DFT results

Task: estimate the r2SCAN+rVV10 result for an orthorhombic (Pca2_1) Hf<sub>0.5</sub>Zr<sub>0.5</sub>O<sub>2</sub>(001) ferroelectric capacitor with Ti-terminated TiN(111) electrodes at zero bias (8 cation planes thick, ordered alloy, rock-salt TiN strained to fit the film, abrupt single-domain model, polarization counted from cubic fluorite, with Hf in place of all the outermost cations at its top interface, polarized toward the top interface, planes counted from the interface that the polarization points away from) (remark: not checked against measurements).
Answer: plane-resolved DOS at E = E<sub>F</sub> in cation plane no. 1 0.21 per eV per cation, plane-resolved DOS at E = E<sub>F</sub> in cation plane no. 2 0.011 per eV per cation, plane-resolved DOS at E = E<sub>F</sub> in cation plane no. 3 0.0014 per eV per cation, plane-resolved DOS at E = E<sub>F</sub> in cation plane no. 4 0.00013 per eV per cation, plane-resolved DOS at E = E<sub>F</sub> in cation plane no. 5 0.00015 per eV per cation and plane-resolved DOS at E = E<sub>F</sub> in cation plane no. 6 0.0017 per eV per cation

Q: What does r2SCAN+rVV10 give for ferroelectric orthorhombic (Pca2_1) Hf<sub>0.5</sub>Zr<sub>0.5</sub>O<sub>2</sub>(111) sandwiched between short-circuited Ir(111) electrodes (6 cation planes thick, ordered alloy, fcc Ir strained to fit the film, abrupt single-domain model, polarization counted from cubic fluorite, with 1/2 O removed for each outermost cation at its top interface, polarized away from the top interface, planes counted from the interface that the polarization points away from) (remark: not checked against measurements)?
A: The plane-resolved DOS at E = E<sub>F</sub> in cation plane no. 1 is 0.082 per eV per cation, the plane-resolved DOS at E = E<sub>F</sub> in cation plane no. 2 is 0.0039 per eV per cation, the plane-resolved DOS at E = E<sub>F</sub> in cation plane no. 3 is 0.00022 per eV per cation, the plane-resolved DOS at E = E<sub>F</sub> in cation plane no. 4 is 0.00019 per eV per cation, the plane-resolved DOS at E = E<sub>F</sub> in cation plane no. 5 is 0.0041 per eV per cation and the plane-resolved DOS at E = E<sub>F</sub> in cation plane no. 6 is 0.064 per eV per cation.

Task: estimate the r2SCAN+rVV10 result for a short-circuited CoAl(110)/wurtzite Ga<sub>0.67</sub>Sc<sub>0.33</sub>N(0001)/CoAl(110) capacitor (8 cation planes, zigzag-chain ordered alloy of the minority cation, CsCl-type CoAl clamped to the film's in-plane lattice parameter, abrupt single-domain supercell, planes numbered from the interface facing the tail of P) (remark: not checked against measurements; the electrode is strained by up to 6.6%).
Answer: plane-resolved DOS at E = E<sub>F</sub> in cation plane no. 1 0.039 per eV per cation, plane-resolved DOS at E = E<sub>F</sub> in cation plane no. 2 0.0038 per eV per cation, plane-resolved DOS at E = E<sub>F</sub> in cation plane no. 3 0.00053 per eV per cation, plane-resolved DOS at E = E<sub>F</sub> in cation plane no. 4 0.00010 per eV per cation, plane-resolved DOS at E = E<sub>F</sub> in cation plane no. 5 0.00019 per eV per cation and plane-resolved DOS at E = E<sub>F</sub> in cation plane no. 6 0.0014 per eV per cation

Task: estimate the r2SCAN+rVV10 result for an MFM capacitor of tetragonal (P4mm) PbTiO<sub>3</sub> (001) with its VN(001) top and bottom electrodes shorted (16 cation planes thick, ending in TiO2 below and PbO above, rock-salt VN strained to fit the film, abrupt single-domain model, polarized away from the top interface, planes counted from the interface that the polarization points away from) (remark: not checked against measurements; the electrode is strained by up to 5.3%).
Answer: plane-resolved DOS at E = E<sub>F</sub> in cation plane no. 1 0.047 per eV per cation, plane-resolved DOS at E = E<sub>F</sub> in cation plane no. 2 0.60 per eV per cation, plane-resolved DOS at E = E<sub>F</sub> in cation plane no. 3 0.0071 per eV per cation, plane-resolved DOS at E = E<sub>F</sub> in cation plane no. 4 0.46 per eV per cation, plane-resolved DOS at E = E<sub>F</sub> in cation plane no. 5 0.0043 per eV per cation and plane-resolved DOS at E = E<sub>F</sub> in cation plane no. 6 0.36 per eV per cation

Q: What does r2SCAN+rVV10 give for a shorted capacitor of wurtzite Al0.67Sc0.33N (0001) between Ti-ended TiN(111) electrodes (8 cation planes thick, ordered alloy with zigzag chains of the rarer cation, rock-salt TiN strained to fit the film, abrupt single-domain model, with Pt in place of the metal of the electrode's first plane at its top interface, polarized away from the top interface, planes counted from the interface that the polarization points away from) (remark: not checked against measurements; the electrode is strained by up to 5.6%; an electrode reconstructed)?
A: The plane-resolved DOS at E = E<sub>F</sub> in cation plane no. 1 is 0.0093 per eV per cation, the plane-resolved DOS at E = E<sub>F</sub> in cation plane no. 2 is 0.0012 per eV per cation, the plane-resolved DOS at E = E<sub>F</sub> in cation plane no. 3 is 0.00015 per eV per cation, the plane-resolved DOS at E = E<sub>F</sub> in cation plane no. 4 is 8.2e-05 per eV per cation, the plane-resolved DOS at E = E<sub>F</sub> in cation plane no. 5 is 0.00044 per eV per cation and the plane-resolved DOS at E = E<sub>F</sub> in cation plane no. 6 is 0.0016 per eV per cation.

Task: estimate the r2SCAN+rVV10 result for a shorted capacitor of polar (Pca21) Hf0.5Zr0.5O2 (001) between Mo(110) electrodes (8 cation planes thick, ordered alloy, bcc Mo strained to fit the film, abrupt single-domain model, polarization counted from cubic fluorite, with Hf in place of all the outermost cations at its top interface, polarized toward the top interface, planes counted from the interface that the polarization points away from) (remark: not checked against measurements).
Answer: plane-resolved DOS at E = E<sub>F</sub> in cation plane no. 1 0.084 per eV per cation, plane-resolved DOS at E = E<sub>F</sub> in cation plane no. 2 0.0052 per eV per cation, plane-resolved DOS at E = E<sub>F</sub> in cation plane no. 3 0.00028 per eV per cation, plane-resolved DOS at E = E<sub>F</sub> in cation plane no. 4 2.3e-05 per eV per cation, plane-resolved DOS at E = E<sub>F</sub> in cation plane no. 5 4.4e-05 per eV per cation and plane-resolved DOS at E = E<sub>F</sub> in cation plane no. 6 0.00067 per eV per cation

Task: estimate the r2SCAN+rVV10 result for tetragonal (P4mm) PbTiO<sub>3</sub>(001) sandwiched between short-circuited Pt(001) electrodes (N = 17 cation planes, PbO terminating layer, fcc Pt strained to fit the film, abrupt monodomain model, 100% Ba on the outermost cation sites of the top interface, P pointing away from the top interface, layer index starting at the interface P points away from) (remark: not checked against measurements).
Answer: plane-resolved DOS at E = E<sub>F</sub> in cation plane no. 1 0.022 per eV per cation, plane-resolved DOS at E = E<sub>F</sub> in cation plane no. 2 0.0028 per eV per cation, plane-resolved DOS at E = E<sub>F</sub> in cation plane no. 3 0.00029 per eV per cation, plane-resolved DOS at E = E<sub>F</sub> in cation plane no. 4 0.00011 per eV per cation, plane-resolved DOS at E = E<sub>F</sub> in cation plane no. 5 8.7e-06 per eV per cation and plane-resolved DOS at E = E<sub>F</sub> in cation plane no. 6 5.1e-06 per eV per cation

Q: What does r2SCAN+rVV10 give for a wurtzite Ga<sub>0.67</sub>Sc<sub>0.33</sub>N(0001) film sandwiched between Rh-terminated RhAl(001) electrodes under short-circuit conditions (8 cation planes, zigzag-chain ordered alloy of the minority cation, CsCl-type RhAl clamped to the film's in-plane lattice parameter, abrupt single-domain supercell, planes numbered from the interface facing the tail of P) (remark: not checked against measurements)?
A: The plane-resolved DOS at E = E<sub>F</sub> in cation plane no. 1 is 0.041 per eV per cation, the plane-resolved DOS at E = E<sub>F</sub> in cation plane no. 2 is 0.0053 per eV per cation, the plane-resolved DOS at E = E<sub>F</sub> in cation plane no. 3 is 0.00082 per eV per cation, the plane-resolved DOS at E = E<sub>F</sub> in cation plane no. 4 is 0.00018 per eV per cation, the plane-resolved DOS at E = E<sub>F</sub> in cation plane no. 5 is 0.00056 per eV per cation and the plane-resolved DOS at E = E<sub>F</sub> in cation plane no. 6 is 0.0056 per eV per cation.